{"compound": "cubic magnesium monoxide", "space_group": "Fm-3m", "system": "Na atom occupying a Mg lattice site adjacent to H in an interstitial position, charge 0, atom: Na with 1 H at 1.79 Å and 6 O at 2.09 to 2.35 Å, part of the defect", "method": "r²SCAN", "Bader charge of Na (ground state) [e]": 0.81}
{"compound": "adsorbate-free Ru(0001)", "system": "C atom (bonded to 2 H, O and C; one of 3 alike) of intact adsorbed (3-aminopropyl)triethoxysilane, adsorbed at an areal density of 0.63/nm²", "method": "PBEsol ΔSCF on r²SCAN+rVV10 geometries", "remark": "not checked against measurements", "core-level C 1s binding-energy shift (relative to C bonded to 2 H, O and C in gaseous APTES, after adding the adsorbate-free surface's work function) [eV]": -0.22}
{"compound": "amorphous In-Ga-Zn-O (In:Ga:Zn = 2:1:1)", "system": "O atom (neighbours Zn at 2.06 Å (which has 4 O), In at 2.16 Å (5 O), In at 2.20 Å (6 O), In at 2.22 Å (6 O)), undefected host, quenched structure no. 7, broadening width 1 eV, energies corrected to reproduce the experimental peak in ZnO", "method": "r²SCAN with a full core hole", "remark": "such values missed their lab check; a learned potential made the glass", "onset of the O K-edge absorption (where the cross-section reaches 0.25 Mb) [eV]": 531.34, "centroid of the O K-edge absorption (over 528 to 548 eV) [eV]": 538.15, "peak energy of the O K-edge absorption (1st of 3 peaks) [eV]": 533.7, "peak energy of the O K-edge absorption (2nd of 3 peaks) [eV]": 535.6, "peak energy of the O K-edge absorption (3rd of 3 peaks) [eV]": 539.0}
{"compound": "Mg_Cu substitutional defect at the Σ5(310)[001] STGB in fcc Cu", "system": "boundary decorated with one Mg atom per 0.20 nm², elongated along its normal at 0 K with the cross-section held fixed, bicrystal cell of 40 sites, smallest width 3.6 Å, interboundary distance 12 Å", "method": "r²SCAN", "remark": "not checked against measurements; usually a few % past an instability", "ideal tensile strength (the highest normal stress) [GPa]": 15.8}
{"compound": "monoclinic hafnium(IV) oxide", "space_group": "P2_1/c", "system": "La atom occupying a Hf lattice site adjacent to a Sn atom occupying a Hf lattice site, charge 0, spin 1/2, about C1 symmetry, nucleus: O with 3 Hf at 2.05 to 2.12 Å, 2.7 Å from the atom with the most spin", "method": "r²SCAN on HSE06 geometries", "remark": "in a test radical the isotropic part was over 25% off the all-electron value", "isotropic ¹⁷O hyperfine coupling a [MHz]": -6.82, "axial ¹⁷O hyperfine coupling b (A∥ = a + 2b) [MHz]": -5.48}
{"compound": "ZnInGaO4", "space_group": "R3m", "system": "Er on In's site, ordered model, neutral, 1e20 defects/cm³", "method": "r²SCAN + T-matrix and Boltzmann transport", "remark": "this method missed its lab check; the real, disordered material conducts heat much less well", "lattice thermal conductivity at 300 K (along c) [W/(m K)]": 15.7}
{"compound": "bond-breaking step HCOOH* → CHOH* + oxygen adatom on molybdenum (110) with a preadsorbed (CH3)3CN density of 1.7 nm⁻²", "system": "surface cell area 1.75 nm²", "method": "optB88-vdW//rev-vdW-DF2", "remark": "not checked against measurements", "reaction energy (each species adsorbed separately) [eV]": -1.17}
{"compound": "Ir(111) surface with a (2×2) overlayer of O in fcc hollows at 0.25 ML coverage", "system": "band of the O-H stretch of weakly hydrogen-bonded OH bonded to two Ir (one mode per cell) at the reacting site after the step RuCp2 → C10H9Ru* + H* (RuCp2 dissociates at a C-H bond of a ring), cell area 1.0 nm²", "method": "GGA-PBEsol", "remark": "the product may have lower forms", "mean length of the stretching bonds [Å]": 1.012}
{"compound": "the reaction Ti(N(CH3)2)2Cl2* → Ti(N(CH3)2)Cl2* + N(CH3)2* on Al-terminated γ-TiAl(110) precovered with 3.7 CH3CH(CH2)CH3 per nm²", "system": "1.37 nm² cell", "method": "harmonic transition-state theory on r²SCAN+rVV10//rev-vdW-DF2", "remark": "the same calculation in rev-vdW-DF2 missed its lab check on clean surfaces' barriers; the surface itself rearranges; the layer rearranges into a higher form than its reference, and a lower one may exist; may include a further rebuilding of the surface; the slab's lower magnetic state isn't used; may be too fast, as any rise to the separated fragments isn't counted", "log10 of the forward rate constant in s⁻¹ (200 °C)": -13.2, "log10 of the forward rate constant in s⁻¹ (300 °C)": -9.5, "log10 of the forward rate constant in s⁻¹ (400 °C)": -6.8, "log10 of the reaction probability per collision from the gas (300 °C, if the layer doesn't block it)": -22.7}
{"compound": "amorphous SiO2 with 4.1 F per nm²", "system": "surface Si atom (bonded to 3 O, and to O of the adsorbate; 3.3 Å below the adsorbate-free surface's top heavy atom) beside adsorbed atomic O, coverage 0.69 per nm²", "method": "PBEsol ΔSCF on r²SCAN+rVV10 geometries", "remark": "its lab check passed, but had no case like this; one small patch, and a learned potential made the glass; the surface is metastable, as it has a lower form; a bond of the surface opens", "core-level Si 2p3/2 binding energy (from the vacuum level of the adsorbate-free surface, calibrated to one measured line) [eV]": 109.07, "core-level Si 2p3/2 binding-energy shift (relative to the substrate's own line) [eV]": -0.18}
{"compound": "amorphous In-Zn-O with In:Zn = 1:2", "system": "O atom (neighbours Zn at 1.91 Å (which has 4 O), Zn at 1.94 Å (4 O), Zn at 1.97 Å (4 O), Zn at 2.01 Å (4 O)), undefected host, quenched structure no. 2, broadening width 1 eV, energies corrected to reproduce the experimental peak in ZnO", "method": "r²SCAN with half a core hole", "remark": "not checked against measurements; a learned potential made the glass", "peak cross-section of the O K-edge absorption (1st of 3 peaks) [Mb]": 1.38, "peak cross-section of the O K-edge absorption (2nd of 3 peaks) [Mb]": 1.15, "peak cross-section of the O K-edge absorption (3rd of 3 peaks) [Mb]": 0.57}
{"compound": "an extra Li atom in amorphous TiSi2O6", "system": "charge +1, mean over cells", "method": "r²SCAN+rVV10 on r²SCAN geometries", "remark": "not checked against measurements; a learned potential made the glass", "barrier to migrate 10 Å from its lowest site [eV]": 0.78}
{"compound": "N transport along the coincidence interface of Mo(110) with β-Si3N4(0001)", "system": "coincidence-site match of 15:2 surface cells, θ = 19.5°, Si3N4 strain 3.6%, 1.5%", "method": "RPBE", "remark": "the same calculation in r2SCAN missed its lab check; an idealized interface", "activation energy including any defect formation (along [-111]) [eV]": 2.47, "activation energy including any defect formation (along [1-12]) [eV]": 2.17, "activation energy in the easiest direction minus the bulk's [eV]": 1.48, "activation energy in the easiest direction minus the bulk's, plus the segregation energy [eV]": -0.42}
{"compound": "diamond cubic Si", "space_group": "Fd-3m", "system": "Zn on Si's site next to interstitial Co, charge 0, spin 1/2, about Cs symmetry, nucleus: Si with 3 Si at 2.33 to 2.35 Å, 1 Co at 2.59 Å and 1 Zn at 2.60 Å, 2.59 Å from the atom with the most spin", "method": "HSE", "remark": "the ground state is unsure; may be spin-contaminated; the isotropic part lacks core polarization", "isotropic ²⁹Si hyperfine coupling a [MHz]": 65.8, "axial ²⁹Si hyperfine coupling b (A∥ = a + 2b) [MHz]": 31.5}
{"compound": "hexagonal niobium(III) nitride", "space_group": "P-6m2", "system": "Sn atom occupying a Nb lattice site", "method": "r²SCAN", "remark": "not checked against measurements", "solution energy (against bulk Sn and bulk Nb) [eV]": 5.24}
{"compound": "monoclinic zirconium(IV) oxide", "system": "C atom occupying an O lattice site adjacent to an Y atom occupying a Zr lattice site, charge +2, spin 1/2, on the O site with 3 Zr at a mean 2.09 Å, about C1 symmetry, nucleus: C with 2 O at 1.37 to 1.40 Å, 2 Zr at 2.31 to 2.54 Å and 1 Y at 2.67 Å, part of the defect and with the most spin", "method": "r²SCAN on HSE06 geometries", "net spin on the atom (in its Voronoi cell) [electrons]": 0.508}
{"compound": "amorphous Ga-Zn-O with Ga:Zn = 1:2", "system": "O atom (of a hydroxyl; neighbours Ga at 1.91 Å (which has 4 O), Zn at 1.96 Å (3 O), Zn at 2.18 Å (5 O); H at 1.008 Å; 1.01 Å from the defect) at an O vacancy holding two H (charge +2; as one H on metal and a hydroxyl; the missing O was bonded to 1 Ga and 3 Zn; nearest metals Zn at 1.7 Å, Zn at 2.0 Å, Zn at 2.9 Å, Ga at 3.0 Å and Zn at 3.1 Å)", "method": "r²SCAN ΔSCF", "remark": "a learned potential made the glass; includes a lasting rearrangement of the glass; without the cell's charged background, about 0.2 eV higher per unit of positive charge", "core-level O 1s binding-energy shift (relative to its element's mean in the defect-free film) [eV]": 1.37}
{"compound": "clean C54-TiSi2(001)", "system": "surface Ti atom (bonded to 7 Si, and to 5 C of the adsorbate; 0.4 Å above the adsorbate-free surface's top heavy atom) beside reacted TiCp(NMe2)3 (split into C6H18N3Ti (on Si and Ti) and C5H5 (on Ti)), adsorbed at an areal density of 0.64/nm²", "method": "r²SCAN+rVV10", "remark": "the thin slab distorts; the surface is metastable, as it has a lower form; other products may be lower", "shortest bond length Ti-Si [Å]": 2.67, "longest bond length Ti-Si [Å]": 2.99, "shortest bond length Ti-C (to the adsorbate) [Å]": 2.34, "longest bond length Ti-C (to the adsorbate) [Å]": 2.46}
{"compound": "interstitial H in amorphous In-Hf-Zn-O with an In:Hf:Zn atomic ratio of 3:1:2", "system": "sample #2, 145 atoms", "method": "DD-PBE0 + transition-state theory with r²SCAN prefactors", "remark": "a learned potential made the glass; the activation energy is too high, to judge by measurements on In-Ga-Zn oxides", "log10 of the defect's diffusivity in cm²/s (charge +1, at 100 °C)": -16.6, "log10 of the defect's diffusivity in cm²/s (charge +1, at 200 °C)": -13.2, "log10 of the defect's diffusivity in cm²/s (charge +1, at 300 °C)": -11.0, "log10 of the defect's diffusivity in cm²/s (charge +1, at 400 °C)": -9.5}
{"compound": "bixbyite yttrium sesquioxide", "system": "Sr atom occupying an Y lattice site, Wyckoff 8a site with 6 O neighbours, mean distance 2.28 Å, under the most favourable growth conditions, Δμ_Sr = -4.89 eV and Δμ_Y = -8.04 eV relative to the elemental phases", "method": "r²SCAN with HSE06 band edges", "remark": "not checked against measurements", "formation energy with Fermi level at valence band top (charge +1) [eV]": 1.34}
{"compound": "amorphous Si2N2O with NH2, OH and NH surface densities of 1.7, 3.4 and 3.4 nm⁻², respectively", "system": "etch step (*O)Si(OH)3 + H2O(g) → *OH + Si(OH)4(g) (H2O breaking the last Si-O back bond, with a neighbouring group of the surface as the proton's relay; once the site has reacted with 2 H2O), reaction site: Si, initial bonds to O: 1.62, 1.63, 1.63 and 1.68 Å, bond broken: 1.68 Å, cell area: 1.18 nm²", "method": "r²SCAN+rVV10", "remark": "this method missed its lab check on barriers; a barrierless path may exist; a higher saddle may lie on the way; its edge-sharing tetrahedra may be unusually reactive; one patch of a glass that a learned potential made; one site of one small amorphous model; the saddle covers only a later part of the step; the surface is metastable, as it has a lower form", "activation barrier (from the adsorbed state) [eV]": 0.77, "transition-state energy (relative to the separated reactants) [eV]": 0.07}
{"compound": "amorphous In-Ga-Zn-O (In:Ga:Zn = 1:2:1)", "system": "18 In atoms, quenched structure 6, no defects", "method": "r²SCAN", "remark": "not checked against measurements; a learned potential made the glass", "standard deviation over atoms of the initial-state In 1s shift [eV]": 0.32, "lowest initial-state In 1s binding-energy shift (relative to their mean) [eV]": -0.66, "highest initial-state In 1s binding-energy shift (relative to their mean) [eV]": 0.65}
{"compound": "wet-etch step in which H3PO4(aq) and H3O⁺(aq) together cleave the B-O bond of B(OH)2-OSi(OH)3 (model cluster for borosilicate glass)", "system": "reactants plus 3 explicit H2O, preformed etchant complex conc. 1 M, associative mechanism", "method": "LC-ωPBE-D3(BJ)/SMD//B3LYP-D4", "remark": "this method missed its lab check", "Gibbs energy barrier at 25 °C (largest rise from the reactants or any minimum reached first) [kJ/mol]": 60.9, "log10 of the Eyring rate per bond in s⁻¹ (25 °C, 1 mol/L of preassociated etchant)": 2.1}
{"compound": "3C-SiC", "space_group": "F-43m", "system": "Pt on Si's site, 3C polytype, charge +1, spin 1/2, about C1 symmetry, nucleus: Pt with 4 C at 2.01 to 2.03 Å, part of the defect and with the most spin", "method": "HSE", "net spin on the atom (in its Voronoi cell) [electrons]": 0.285, "net s spin on the atom (in its PAW sphere) [electrons]": -0.002, "net p spin on the atom (in its PAW sphere) [electrons]": 0.031, "net d spin on the atom (in its PAW sphere) [electrons]": 0.172}